Crystal; Symmetry; Theory; Remark; ΔE relative to P-4m2 [meV/atom]
tetragonal HfNbO₄; I4₁/a; PBE; doubtful: it includes the strain energy of another functional's geometry; 8.38